Simulation summary

crystal  symmetry  functional  long-wavelength index of refraction  ε_∞  real refractive index (589 nm)  zero-frequency electronic birefringence Δn(0)  birefringence Δn at 589 nm  Abbe number V_d
Tb₂Hf₂O₅S₂  No. 139  r2SCAN shifted to the HSE06 gap  2.18  4.77  2.25  0.000  0.006  25
Ra₂IBrF₂  No. 99  r2SCAN+rVV10 shifted to the HSE06 gap  1.83  3.34  1.86  0.012  0.013  38